Calculated properties

r2SCAN+rVV10 run on orthorhombic TiGeSe3 in Pnma finished: K0 = 27 GPa
DFT-r2SCAN run on tetragonal Sr2PdCuN in P4/mmm finished: K0 = 68 GPa
r2SCAN+rVV10 run on triclinic C32H26N2O2S4 in P-1 finished: K0 = 12 GPa
DFT-r2SCAN run on NbVGaC in P-3m1 finished: K0 = 181 GPa
DFT-r2SCAN run on rhombohedral Ba6IrPt2Au in R3 finished: K0 = 27 GPa
DFT-r2SCAN run on ThCr2Si2-type SrCo2P2 finished: K0 = 91 GPa
DFT-r2SCAN run on cubic Mn5Al8 in I-43m finished: K0 = 105 GPa
DFT-r2SCAN run on BaNi4Sn12 in Im-3 finished: K0 = 73 GPa
DFT-r2SCAN run on monoclinic Zn2TeO5 in C2/c finished: K0 = 152 GPa
r2SCAN+rVV10 run on tetragonal Zn2TeSe in I-42d finished: K0 = 59 GPa
DFT-r2SCAN run on tetragonal distrontium rhodate in I4_1/acd finished: K0 = 131 GPa
DFT-r2SCAN run on Na2RuO3 in C2/c finished: K0 = 107 GPa
DFT-r2SCAN run on orthorhombic Ho3WB7 in Cmcm finished: K0 = 185 GPa
DFT-r2SCAN run on LaCuO3 in Pm-3m finished: K0 = 194 GPa
DFT-r2SCAN run on Ca2ScPt4Ge3 in P-4m2 finished: K0 = 106 GPa
DFT-r2SCAN run on tetragonal Ca2CoSn8 in P4/mmm finished: K0 = 52 GPa
r2SCAN+rVV10 run on orthorhombic Na2AuSb in Cmcm finished: K0 = 30 GPa
DFT-r2SCAN run on hexagonal LaScZn4 in P6/mmm finished: K0 = 74 GPa
DFT-r2SCAN run on orthorhombic Ca3Zn2Ga3 in Cmcm finished: K0 = 51 GPa
DFT-r2SCAN run on tetragonal MoCo3Al2 in P4/mmm finished: K0 = 171 GPa
DFT-r2SCAN run on tetragonal LaRh2AsP in P4/nmm finished: K0 = 151 GPa
DFT-r2SCAN run on tetragonal Ba4CaZn5 in P4/mmm finished: K0 = 24 GPa
DFT-r2SCAN run on orthorhombic Y3MgIn in Cmcm finished: K0 = 51 GPa
DFT-r2SCAN run on trigonal Ba2Mg12Si7 in P-3 finished: K0 = 53 GPa